Relaxed structures from a DFT study of N on O's site near the interface of Al2O3 on Al0.25Ga0.75N(0001)

They can include metastable forms and reference structures, such as a clean host or a free molecule. Learned potentials proposed many of the starting structures, and made any amorphous part.

A periodic cell (Al71Ga56H4N76O78, net moment 1 μB), relaxed in r2SCAN:
285
Lattice="11.4785 0 0 -0.4415 11.47 0 -0.3357 -0.4538 23.5157" pbc="T T T"
N 3.509 0.896 0.043
N 5.584 3.18 0.049
N 8.724 2.397 0.148
N 2.533 4.004 0.121
N 10.948 4.798 0.109
N 7.843 5.494 0.069
N 0.794 10.075 0.084
N 4.709 6.294 0.205
N 6.914 8.592 0.188
N 6.538 0.165 0.322
N 1.732 7.078 0.279
N 10.035 7.839 0.332
N 3.939 9.334 0.253
N 9.109 10.918 0.33
N 0.362 1.682 0.397
Al 5.186 1.464 0.743
Ga 2.207 2.187 0.73
Ga 10.462 3.02 0.746
Ga 7.35 3.721 0.689
Ga 4.327 4.467 0.768
Ga 1.219 5.25 0.805
Ga 9.568 5.998 0.812
Ga 6.537 6.762 0.781
Al 3.483 7.576 0.845
Ga 2.559 10.63 0.764
Ga 10.947 11.311 0.818
Al 8.285 0.719 0.884
Ga 0.349 8.341 0.863
Ga 8.66 9.088 0.902
Al 5.659 9.838 0.861
N 5.174 1.393 2.684
N 2.157 2.172 2.717
N 10.508 2.973 2.713
N 7.396 3.725 2.691
N 4.313 4.491 2.73
N 6.519 6.797 2.738
N 3.393 7.56 2.734
N 5.656 9.892 2.748
N 2.548 10.668 2.728
N 8.238 0.682 2.763
N 1.236 5.303 2.759
N 9.608 6.012 2.767
N 0.389 8.3 2.802
N 8.719 9.088 2.819
N 10.941 11.361 2.769
Al 6.501 0.182 3.345
Al 3.445 0.929 3.343
Ga 5.637 3.195 3.324
Ga 2.547 3.981 3.349
Ga 3.865 9.364 3.35
Ga 0.362 1.696 3.352
Ga 8.728 2.474 3.359
Ga 10.948 4.75 3.384
Ga 7.829 5.501 3.36
Ga 4.749 6.284 3.353
Al 1.68 7.042 3.379
Ga 10.063 7.805 3.386
Ga 6.946 8.578 3.407
Ga 0.808 10.108 3.403
Ga 9.154 10.887 3.4
N 6.52 0.176 5.245
N 3.405 0.894 5.259
N 0.311 1.72 5.313
N 8.782 2.474 5.317
N 5.644 3.214 5.283
N 2.542 3.976 5.301
N 10.927 4.704 5.344
N 7.809 5.543 5.314
N 4.794 6.314 5.311
N 1.664 7.033 5.277
N 10.032 7.837 5.337
N 3.838 9.386 5.301
N 0.825 10.124 5.348
N 6.987 8.56 5.358
N 9.169 10.836 5.351
Ga 8.283 0.679 5.93
Ga 5.175 1.429 5.904
Ga 2.097 2.19 5.945
Al 10.504 2.956 5.949
Ga 7.414 3.732 5.919
Ga 4.319 4.506 5.892
Ga 9.604 6.024 5.922
Al 6.529 6.805 5.91
Ga 3.428 7.58 5.917
Ga 0.345 8.324 5.939
Al 8.732 9.083 5.934
Ga 5.631 9.866 5.917
Al 2.551 10.63 5.928
Ga 11.388 -0.083 5.961
Ga 1.221 5.254 5.953
N 4.271 4.495 7.832
N 6.535 6.806 7.797
N 8.754 9.096 7.829
N 2.568 10.606 7.828
N -0.057 -0.052 7.92
N 8.286 0.705 7.888
N 5.161 1.445 7.854
N 2.059 2.227 7.924
N 10.499 2.903 7.86
N 7.441 3.698 7.872
N 1.252 5.225 7.928
N 9.619 6.011 7.864
N 3.433 7.623 7.869
N 0.348 8.314 7.887
N 5.585 9.874 7.865
Ga 5.63 3.235 8.439
Ga 4.759 6.299 8.413
Ga 6.963 8.616 8.442
Ga 6.502 0.192 8.504
Ga 3.397 0.921 8.512
Al 0.332 1.688 8.542
Al 8.75 2.447 8.465
Al 2.574 3.969 8.479
Ga 10.908 4.718 8.506
Ga 7.841 5.522 8.468
Ga 1.68 7.053 8.508
Ga 10.058 7.792 8.508
Al 3.857 9.377 8.473
Ga 0.809 10.094 8.537
Ga 9.195 10.883 8.501
N 8.779 2.465 10.348
N 4.769 6.28 10.332
N 5.606 3.271 10.375
N 2.655 3.98 10.389
N 7.814 5.535 10.416
N 6.939 8.696 10.376
N 3.856 9.415 10.37
N 9.215 10.882 10.446
N 6.461 0.205 10.466
N 3.369 0.891 10.482
N 0.305 1.682 10.492
N 10.878 4.696 10.477
N 1.695 7.03 10.481
N 10.063 7.759 10.454
N 0.852 10.046 10.502
Ga 7.407 3.714 10.916
Ga 1.237 5.201 10.888
Ga 5.125 1.515 11.031
Al 10.46 2.929 11.044
Al 4.386 4.564 10.982
Ga 6.505 6.862 10.959
Ga 3.496 7.597 10.975
Ga 8.748 9.106 11.001
Al 5.597 9.906 10.989
Ga 8.281 0.682 11.065
Ga 2.085 2.23 11.065
Ga 0.341 8.258 11.144
Al 2.554 10.6 11.114
Ga -0.06 -0.183 11.183
Ga 9.542 6.008 11.172
H 8.315 0.684 12.598
O 7.339 3.365 12.75
O 4.75 4.77 12.739
O 1.17 4.996 12.718
O 6.601 7.334 12.726
O 5.344 9.898 12.729
O 4.733 2.033 12.85
O 3.874 7.472 12.778
O 9.067 8.959 12.823
O 10.409 2.977 12.869
O 2.596 10.788 12.91
O 1.87 2.43 12.984
O 9.007 6.102 13.002
O 0.236 7.88 13.047
O -0.244 10.727 12.986
Al 5.693 3.396 13.621
Al 8.16 7.64 13.557
Al 8.764 2.847 13.742
Al 0.514 3.571 13.665
Al 5.324 8.281 13.695
Al 3.988 6.023 13.803
Al 0.839 6.378 13.781
Al 4.175 10.726 13.826
Al 10.575 9.195 13.945
Al 3.316 2.182 13.986
Al 1.142 11.167 14.184
O 8.679 1.277 14.613
O -0.361 5.35 14.591
O 2.404 6.175 14.655
O 5.54 0.4 14.811
O 4.136 3.57 14.83
Al 9.336 5.696 14.789
O 6.964 8.556 14.754
O 5.102 6.765 14.919
O 4.244 9.298 14.861
O 3.088 0.71 14.999
O 0.431 0.811 15.044
O 9.027 3.945 15.05
O 9.599 7.595 14.979
O 6.676 2.917 15.087
O 0.753 9.661 15.119
O 9.475 10.193 15.117
Al 10.161 0.449 15.249
Al 7.038 1.088 15.433
O 0.866 3.362 15.397
O 7.527 5.85 15.514
Al 8.001 9.543 15.841
Al 6.509 7.229 16.011
Al 7.499 4.139 16.177
Al 4.504 0.762 16.35
Al -0.113 4.744 16.328
Al 2.353 6.36 16.423
O 7.262 11.009 16.408
Al 0.55 1.937 16.537
Al 4.351 3.885 16.575
Al 4.031 9.032 16.552
O 2.513 8.108 16.734
O 10.3 1.302 16.761
O 9.748 5.684 16.807
Al 0.991 9.123 16.768
O 0.738 6.146 16.88
Al 9.647 7.464 16.896
O 6.145 1.342 17.034
O 7.989 8.168 16.978
O 3.823 2.289 17.116
O 5.931 4.443 17.22
O 5.31 7.949 17.222
O 3.268 5.129 17.292
O 10.811 8.761 17.282
O 3.95 10.664 17.285
O -0.209 3.417 17.548
O 8.482 3.706 17.667
Al 7.152 0.291 17.93
Al 9.608 2.391 17.946
O 1.518 1.341 17.959
O 1.565 9.82 18.361
O 8.478 1.111 18.642
Al 9.076 5.25 18.555
Al 3.281 2.245 18.797
O 9.715 7.107 18.851
Al 5.057 7.59 18.944
Al 10.266 9.213 18.944
Al 5.888 4.556 19.041
Al 1.493 -0.059 19.062
O 5.891 10.711 19.09
O -0.668 10.935 19.058
O 2.109 3.595 19.209
Al 2.918 5.231 19.243
O 8.669 10.009 19.227
Al 4.071 10.585 19.206
Al 0.278 3.363 19.33
O 4.644 5.925 19.308
O 3.733 8.74 19.264
O 3.419 0.546 19.443
O 1.679 6.574 19.361
Al 9.831 0.384 19.542
O 10.557 2.057 19.475
O 4.797 3.199 19.521
O 10.639 4.841 19.501
Al 1.929 8.381 19.518
O 7.523 5.126 19.575
Al -0.192 6.58 19.688
Al 7.09 9.607 19.732
O 6.484 8.012 19.811
O 0.096 8.436 19.94
N 1.458 -0.215 21.058
O 6.715 1.993 21.22
O 0.546 3.523 21.215
O 3.03 5.052 21.175
O 3.956 10.547 21.192
O 9.295 0.519 21.281
O 2.028 8.628 21.333
H 0.736 0.442 21.366
O 3.425 2.227 21.44
Al 5.23 2.858 21.411
O 5.784 4.682 21.429
O 8.928 3.766 21.47
Al 7.582 5.045 21.511
O 10.811 6.29 21.457
O 7.211 9.681 21.504
Al 3.185 0.411 21.573
O 8.005 6.842 21.607
O 4.803 7.566 21.599
O 10.002 9.186 21.634
Al 0.441 9.51 21.645
Al 10.589 4.463 21.702
Al 8.336 2.034 21.764
Al 2.237 3.562 21.753
Al 6.609 7.992 21.757
Al 4.458 5.817 21.851
Al 3.653 8.936 21.902
Al 9.616 7.452 22.02
Al 8.733 10.391 22.025
H 6.229 -0.302 22.811
H 1.355 6.644 22.774

A periodic cell (Al71Ga56H4N76O78, charge +2, net moment 1 μB), relaxed in r2SCAN:
285
Lattice="11.4785 0 0 -0.4415 11.47 0 -0.3357 -0.4538 23.5157" pbc="T T T"
N 3.532 0.874 0.011
N 5.609 3.177 0.035
N 2.572 3.973 0.102
N 10.998 4.759 0.141
N 7.892 5.477 0.08
N 6.97 8.614 0.088
N 0.843 10.031 0.137
N 0.388 1.653 0.217
N 8.761 2.393 0.211
N 4.746 6.305 0.169
N 3.998 9.324 0.237
N 6.574 0.163 0.298
N 1.771 7.056 0.286
N 9.136 10.892 0.294
N 10.078 7.793 0.356
Al 5.217 1.451 0.744
Ga 2.206 2.165 0.741
Ga 7.386 3.716 0.733
Ga 6.582 6.783 0.743
Ga 10.517 2.981 0.801
Ga 4.354 4.48 0.763
Ga 1.265 5.229 0.826
Ga 9.61 5.963 0.85
Al 3.52 7.569 0.842
Al 5.719 9.829 0.841
Ga 2.606 10.599 0.784
Ga 10.975 11.306 0.821
Al 8.322 0.695 0.888
Ga 0.38 8.299 0.912
Ga 8.699 9.068 0.886
N 5.188 1.388 2.669
N 2.17 2.158 2.701
N 10.533 2.958 2.735
N 7.407 3.72 2.705
N 4.331 4.489 2.714
N 6.54 6.801 2.704
N 3.412 7.554 2.725
N 5.682 9.884 2.726
N 2.574 10.66 2.727
N 8.258 0.667 2.761
N 1.259 5.29 2.768
N 9.627 5.994 2.788
N 0.407 8.284 2.83
N 8.739 9.076 2.802
N 10.96 11.356 2.755
Al 6.518 0.172 3.34
Al 3.459 0.924 3.344
Ga 5.645 3.191 3.332
Ga 4.772 6.284 3.348
Ga 3.893 9.354 3.35
Ga 0.38 1.681 3.37
Ga 8.744 2.462 3.367
Ga 2.567 3.966 3.353
Ga 10.967 4.735 3.406
Ga 7.836 5.502 3.366
Al 1.704 7.03 3.394
Ga 10.073 7.793 3.399
Ga 6.967 8.572 3.404
Ga 0.823 10.103 3.404
Ga 9.174 10.873 3.401
N 6.516 0.172 5.236
N 3.405 0.893 5.253
N 0.311 1.718 5.322
N 8.776 2.474 5.321
N 5.639 3.214 5.283
N 2.543 3.972 5.301
N 7.802 5.545 5.316
N 4.795 6.312 5.306
N 1.667 7.028 5.285
N 10.027 7.835 5.343
N 3.841 9.38 5.297
N 0.825 10.12 5.346
N 9.167 10.831 5.349
N 10.923 4.703 5.357
N 6.985 8.557 5.352
Ga 8.278 0.676 5.923
Ga 5.175 1.427 5.9
Ga 2.097 2.188 5.946
Ga 7.408 3.736 5.922
Ga 4.315 4.508 5.896
Ga 9.595 6.024 5.928
Al 6.523 6.806 5.917
Ga 3.428 7.577 5.922
Ga 0.341 8.32 5.937
Al 8.725 9.08 5.937
Ga 5.631 9.863 5.915
Al 2.551 10.627 5.919
Ga 11.385 -0.088 5.959
Al 10.496 2.954 5.953
Ga 1.218 5.25 5.957
N 5.148 1.45 7.848
N 4.248 4.503 7.839
N 6.511 6.813 7.807
N 8.726 9.097 7.833
N 2.555 10.608 7.817
N -0.076 -0.048 7.916
N 8.263 0.708 7.88
N 2.043 2.233 7.925
N 10.472 2.909 7.865
N 7.417 3.712 7.88
N 1.223 5.227 7.931
N 9.589 6.021 7.872
N 3.41 7.622 7.879
N 0.323 8.315 7.888
N 5.567 9.873 7.863
Ga 5.606 3.24 8.435
Ga 4.739 6.303 8.422
Ga 6.482 0.19 8.494
Ga 3.385 0.922 8.491
Al 0.309 1.696 8.523
Al 8.718 2.45 8.459
Al 2.545 3.98 8.475
Ga 10.875 4.729 8.501
Ga 7.815 5.535 8.482
Ga 1.648 7.051 8.502
Ga 10.031 7.8 8.511
Ga 6.938 8.62 8.453
Al 3.838 9.381 8.466
Ga 0.794 10.097 8.514
Ga 9.17 10.886 8.484
N 8.722 2.468 10.349
N 5.564 3.281 10.378
N 2.6 4.002 10.394
N 7.767 5.56 10.445
N 4.73 6.289 10.351
N 6.898 8.703 10.398
N 3.82 9.419 10.368
N 9.18 10.89 10.428
N 6.423 0.201 10.455
N 3.352 0.896 10.464
N 0.27 1.705 10.478
N 10.813 4.716 10.478
N 1.634 7.028 10.489
N 10.017 7.778 10.47
N 0.827 10.057 10.478
Ga 7.362 3.73 10.909
Ga 1.166 5.204 10.9
Ga 3.435 7.604 10.938
Ga 5.106 1.516 11.014
Ga 2.068 2.228 11.002
Al 10.402 2.943 11.008
Al 4.333 4.566 10.971
Ga 6.456 6.885 10.988
Ga 8.705 9.125 11
Al 5.552 9.916 10.999
Ga -0.092 -0.163 11.112
Ga 8.24 0.678 11.055
Ga 0.299 8.281 11.126
Al 2.523 10.613 11.096
Ga 9.486 6.039 11.199
H 8.239 0.62 12.582
O 5.255 9.907 12.748
O 10.352 2.992 12.84
O 7.294 3.449 12.762
O 4.616 4.737 12.754
O 0.989 4.978 12.752
O 6.492 7.393 12.78
O 3.725 7.474 12.764
O 8.981 9.002 12.848
O 4.756 2.009 12.856
O 1.905 2.402 12.942
O -0.275 10.745 12.911
O 2.546 10.832 12.898
O 8.918 6.196 13.066
O 0.14 7.924 13.054
Al 0.517 3.413 13.551
Al 5.655 3.409 13.627
Al 8.045 7.724 13.605
Al 8.723 2.941 13.736
Al 3.794 5.996 13.742
Al 5.148 8.289 13.665
Al 0.711 6.4 13.78
Al 10.541 9.311 13.847
Al 4.103 10.76 13.854
Al 3.339 2.142 13.962
Al 1.536 -0.241 14.121
O 8.607 1.341 14.522
O 2.264 6.153 14.672
O 0.309 0.951 14.784
O 10.986 5.695 14.792
Al 9.21 5.791 14.841
O 5.491 0.406 14.856
O 4.105 3.494 14.884
O 4.903 6.712 14.859
O 6.869 8.503 14.942
O 4.151 9.304 14.878
O 3.053 0.712 15.006
Al 10.072 0.488 15.101
O 6.644 2.938 15.101
O 8.993 4.024 15.072
O 0.705 9.75 15.093
O 9.46 10.225 15.068
O 9.267 7.68 15.164
O 0.708 3.472 15.289
Al 7.011 1.107 15.405
O 7.419 5.851 15.661
Al 6.216 7.083 15.905
Al 8.024 9.55 15.883
Al 7.465 4.108 16.231
Al 0.433 1.982 16.319
Al -0.196 4.792 16.334
O 7.304 11.083 16.334
Al 4.489 0.783 16.396
Al 2.282 6.305 16.449
O 10.224 1.303 16.627
Al 4.33 3.836 16.618
Al 3.991 9.017 16.575
O 2.469 8.073 16.717
Al 0.98 9.107 16.683
O 9.645 5.746 16.951
Al 9.536 7.515 16.971
O 6.155 1.347 17.062
O 0.747 6.011 17.116
O 5.272 7.886 17.207
O 3.84 2.268 17.29
O 5.914 4.397 17.273
O 3.289 5.129 17.302
O 10.868 8.673 17.285
O 3.951 10.658 17.325
O 1.392 1.099 17.458
O -0.219 3.383 17.498
O 8.159 8.664 17.463
O 8.488 3.633 17.681
Al 7.222 0.302 17.89
Al 9.643 2.331 17.895
O 1.489 9.79 18.306
Al 1.872 0.027 18.623
Al 9.092 5.142 18.593
O 8.546 1.062 18.685
O 6.112 10.529 18.946
O 9.767 7.159 19.005
Al 5.097 7.554 18.959
Al 10.35 8.874 18.971
Al 3.587 2.321 19.064
Al 5.973 4.568 19.079
O 2.193 3.511 19.189
Al 2.951 5.217 19.227
O 3.779 8.748 19.215
Al 4.285 10.537 19.22
Al 0.34 3.355 19.279
O 4.684 5.886 19.322
Al 7.497 9.356 19.264
O 9.238 10.185 19.317
O 3.442 0.51 19.382
O 10.677 1.992 19.381
O 1.764 6.572 19.431
O 10.686 4.809 19.466
Al 1.998 8.385 19.529
O 5.021 3.17 19.635
O 7.597 5.091 19.607
Al 9.878 0.476 19.697
Al -0.09 6.489 19.712
O 6.62 7.895 19.673
O 0.214 8.421 19.994
O 0.767 0.091 20.08
O 4.056 10.564 21.143
N 1.446 -0.373 21.176
O 0.59 3.498 21.177
O 3.101 4.997 21.15
O 7.459 9.585 21.175
O 6.782 1.929 21.288
O 3.455 2.182 21.312
O 2.125 8.662 21.342
O 9.394 0.549 21.386
Al 5.357 2.868 21.531
O 8.996 3.728 21.483
O 5.861 4.693 21.462
O 10.896 6.231 21.471
O 4.885 7.583 21.492
Al 3.254 0.385 21.604
Al 7.651 5.025 21.568
O 8.079 6.798 21.591
Al 6.723 8.011 21.607
Al 2.274 3.538 21.747
O 10.093 9.092 21.69
Al 10.652 4.412 21.765
Al 4.514 5.826 21.819
Al 0.46 9.338 21.763
Al 8.384 2.025 21.862
Al 3.757 8.94 21.906
Al 8.805 10.333 21.986
Al 9.673 7.373 22.054
H 0.015 1.196 22.713
H 6.275 -0.275 22.787
H 1.377 6.605 22.782

A periodic cell (Al71Ga56H4N76O78, charge +2, net moment 1 μB), relaxed in r2SCAN:
285
Lattice="11.4785 0 0 -0.4415 11.47 0 -0.3357 -0.4538 23.5157" pbc="T T T"
N 5.607 3.176 0.024
N 2.575 3.981 0.1
N 10.996 4.762 0.14
N 7.89 5.476 0.077
N 6.964 8.611 0.09
N 0.837 10.032 0.125
N 8.76 2.391 0.194
N 4.747 6.307 0.164
N 3.99 9.327 0.228
N 6.57 0.161 0.287
N 1.769 7.056 0.279
N 9.129 10.887 0.292
N 0.392 1.647 0.387
N 10.074 7.794 0.356
Al 5.209 1.447 0.721
Ga 2.227 2.177 0.734
Ga 7.386 3.713 0.719
Ga 6.58 6.781 0.741
Ga 10.502 2.99 0.79
Ga 4.358 4.484 0.758
Ga 1.263 5.231 0.825
Ga 9.605 5.966 0.847
Al 3.518 7.57 0.835
Al 5.713 9.828 0.835
Ga 2.599 10.601 0.773
Ga 10.959 11.278 0.828
Al 8.318 0.696 0.879
Ga 0.378 8.298 0.903
Ga 8.69 9.065 0.883
N 5.181 1.387 2.652
N 2.172 2.163 2.704
N 10.524 2.961 2.736
N 7.402 3.718 2.695
N 4.329 4.49 2.708
N 6.537 6.799 2.702
N 3.409 7.554 2.719
N 5.677 9.883 2.721
N 2.57 10.661 2.718
N 8.252 0.668 2.753
N 1.256 5.291 2.765
N 9.623 5.995 2.785
N 0.405 8.284 2.823
N 8.733 9.076 2.8
N 10.952 11.348 2.766
Al 6.512 0.172 3.332
Al 3.459 0.921 3.34
Ga 5.641 3.189 3.323
Ga 4.769 6.285 3.345
Ga 3.889 9.353 3.345
Ga 0.374 1.682 3.362
Ga 8.734 2.461 3.364
Ga 2.566 3.974 3.352
Ga 10.963 4.74 3.404
Ga 7.832 5.5 3.362
Al 1.701 7.032 3.39
Ga 10.07 7.794 3.396
Ga 6.961 8.571 3.401
Ga 0.824 10.098 3.404
Ga 9.16 10.871 3.402
N 6.512 0.173 5.229
N 3.402 0.893 5.249
N 0.308 1.718 5.315
N 8.771 2.474 5.317
N 5.635 3.213 5.275
N 2.541 3.973 5.298
N 7.798 5.545 5.312
N 4.791 6.312 5.302
N 1.664 7.028 5.282
N 10.024 7.835 5.339
N 6.981 8.557 5.349
N 3.837 9.38 5.292
N 0.822 10.12 5.343
N 9.162 10.831 5.348
N 10.92 4.704 5.354
Ga 8.272 0.676 5.922
Ga 5.172 1.427 5.897
Ga 2.094 2.188 5.943
Al 10.493 2.954 5.949
Ga 7.403 3.736 5.92
Ga 4.314 4.508 5.894
Ga 9.591 6.025 5.926
Al 6.519 6.806 5.915
Ga 3.425 7.577 5.92
Ga 0.338 8.319 5.936
Al 8.721 9.079 5.936
Ga 5.627 9.863 5.912
Al 2.548 10.627 5.918
Ga 11.381 -0.088 5.956
Ga 1.215 5.25 5.955
N 5.145 1.45 7.845
N 4.246 4.502 7.837
N 6.508 6.814 7.806
N 8.723 9.097 7.831
N 2.552 10.608 7.814
N -0.079 -0.048 7.912
N 8.26 0.709 7.877
N 2.041 2.232 7.921
N 10.469 2.908 7.861
N 7.413 3.711 7.877
N 1.221 5.227 7.928
N 9.585 6.021 7.869
N 3.408 7.622 7.877
N 0.32 8.315 7.885
N 5.564 9.874 7.859
Ga 5.603 3.24 8.436
Ga 4.737 6.303 8.423
Ga 6.479 0.19 8.493
Ga 3.382 0.922 8.49
Al 0.306 1.696 8.521
Al 8.715 2.451 8.458
Al 2.543 3.979 8.473
Ga 10.871 4.728 8.499
Ga 7.811 5.535 8.482
Ga 1.646 7.051 8.501
Ga 10.027 7.799 8.51
Ga 6.934 8.621 8.453
Al 3.836 9.381 8.465
Ga 0.791 10.097 8.513
Ga 9.167 10.887 8.482
N 8.72 2.47 10.347
N 5.561 3.28 10.379
N 2.599 4 10.392
N 7.762 5.56 10.444
N 4.728 6.287 10.353
N 6.893 8.706 10.398
N 3.819 9.42 10.365
N 9.177 10.891 10.425
N 6.423 0.202 10.453
N 3.35 0.894 10.462
N 0.268 1.704 10.476
N 10.81 4.716 10.474
N 1.634 7.028 10.486
N 10.014 7.778 10.466
N 0.824 10.057 10.476
Ga 7.36 3.73 10.913
Ga 1.165 5.203 10.894
Ga 3.434 7.607 10.938
Ga 5.104 1.514 11.016
Ga 2.067 2.226 11.004
Al 10.401 2.944 11.008
Al 4.332 4.564 10.976
Ga 6.454 6.888 10.991
Ga 8.703 9.126 10.998
Al 5.548 9.921 11.005
Ga -0.095 -0.164 11.114
Ga 8.238 0.68 11.055
Ga 0.295 8.281 11.125
Al 2.52 10.611 11.095
Ga 9.483 6.04 11.197
H 8.239 0.626 12.583
O 0.991 4.974 12.742
O 10.352 2.991 12.84
O 7.292 3.441 12.764
O 4.616 4.731 12.762
O 6.489 7.405 12.78
O 3.731 7.486 12.762
O 8.981 9.004 12.844
O 5.246 9.928 12.753
O 4.756 1.996 12.86
O 1.906 2.397 12.943
O -0.28 10.739 12.912
O 2.538 10.828 12.895
O 0.139 7.918 13.046
O 8.911 6.195 13.059
Al 0.518 3.414 13.548
Al 5.656 3.397 13.636
Al 8.046 7.728 13.604
Al 8.723 2.936 13.739
Al 3.807 6.008 13.737
Al 5.148 8.311 13.669
Al 0.716 6.395 13.772
Al 10.536 9.302 13.852
Al 4.091 10.786 13.87
Al 3.337 2.131 13.966
Al 1.532 -0.255 14.119
O 8.614 1.339 14.528
O 2.274 6.147 14.656
O 0.318 0.941 14.796
O 10.989 5.682 14.776
Al 9.214 5.79 14.833
O 5.508 0.41 14.879
O 4.112 3.469 14.896
O 4.906 6.726 14.862
O 6.874 8.514 14.939
O 4.155 9.322 14.887
O 3.074 0.685 14.997
Al 10.078 0.488 15.115
O 6.652 2.938 15.108
O 8.992 4.027 15.069
O 9.282 7.678 15.146
O 0.699 9.73 15.085
O 9.459 10.226 15.072
O 0.72 3.469 15.284
Al 7.026 1.111 15.427
O 7.422 5.857 15.662
Al 6.224 7.095 15.905
Al 8.019 9.562 15.889
Al 7.471 4.112 16.234
Al 0.437 1.989 16.325
Al -0.186 4.798 16.327
Al 4.512 0.783 16.415
Al 2.3 6.301 16.431
O 7.319 11.095 16.357
O 10.228 1.319 16.635
Al 4.334 3.821 16.629
Al 3.997 9.027 16.583
O 2.487 8.065 16.703
Al 0.983 9.08 16.672
O 9.654 5.752 16.944
Al 9.535 7.52 16.957
O 6.179 1.357 17.089
O 0.759 6.029 17.088
O 5.281 7.895 17.208
O 3.842 2.252 17.31
O 5.917 4.391 17.276
O 3.294 5.124 17.299
O 10.866 8.676 17.286
O 3.958 10.668 17.348
O 8.155 8.652 17.448
O 1.39 1.094 17.462
O -0.204 3.398 17.494
O 8.493 3.638 17.685
Al 7.256 0.319 17.924
Al 9.645 2.335 17.918
O 1.512 9.767 18.281
Al 1.8 -0.006 18.632
Al 9.097 5.158 18.591
O 8.607 1.033 18.716
O 9.763 7.158 19.008
Al 5.108 7.556 18.957
Al 10.337 8.874 18.97
O 6.11 10.544 18.96
Al 3.562 2.316 19.082
Al 5.975 4.563 19.08
O 2.193 3.527 19.186
Al 2.954 5.227 19.22
O 3.786 8.745 19.216
Al 4.28 10.534 19.222
Al 0.343 3.39 19.273
O 4.689 5.889 19.319
Al 7.493 9.376 19.284
O 9.213 10.167 19.325
O 3.354 0.495 19.436
O 10.663 2.064 19.407
O 1.762 6.579 19.426
O 10.693 4.834 19.462
Al 1.998 8.39 19.512
O 5.016 3.162 19.634
O 7.598 5.096 19.605
Al 10.014 0.464 19.712
Al -0.092 6.505 19.721
O 6.624 7.906 19.68
O 0.58 -0.011 19.97
O 0.21 8.43 19.989
O 3.102 5.013 21.147
O 4.041 10.579 21.136
O 0.599 3.526 21.178
O 7.441 9.599 21.196
N 1.241 -0.227 21.282
O 6.796 1.935 21.279
O 3.446 2.198 21.303
O 2.118 8.72 21.316
O 9.442 0.549 21.389
Al 5.365 2.867 21.522
O 9 3.737 21.481
O 5.862 4.694 21.456
O 10.896 6.239 21.478
O 4.879 7.591 21.492
Al 3.215 0.395 21.552
Al 7.654 5.028 21.561
O 8.076 6.803 21.594
Al 6.719 8.016 21.611
Al 2.277 3.557 21.745
O 10.089 9.095 21.69
Al 0.455 9.365 21.739
Al 8.408 2.019 21.835
Al 10.653 4.419 21.763
Al 4.518 5.832 21.813
H 0.707 0.39 21.904
Al 3.751 8.952 21.895
Al 8.805 10.34 21.979
Al 9.671 7.38 22.054
H 6.275 -0.282 22.776
H 1.371 6.602 22.776
N 3.181 0.419 23.493
